[r2SCAN] 4H-silicon carbide, oxygen substituting for carbon adjacent to a carbon vacancy, lowest formation energy configuration for each q (remark: not checked against measurements): relaxation volume (charge +2, Fermi level at the valence band top) = -1.3 Å³, relaxation volume (charge +2, Fermi level at the conduction band bottom) = -0.6 Å³, slope of the formation energy with tensile biaxial strain in the (001) plane (charge +2, Fermi level at the valence band top) = 227 meV/%, slope of the formation energy with tensile strain under uniaxial stress along [100] (charge +2, Fermi level at the valence band top, minimum over orientations) = 43 meV/%, slope of the formation energy with tensile strain under uniaxial stress along [100] (charge +2, Fermi level at the valence band top, maximum over orientations) = 115 meV/%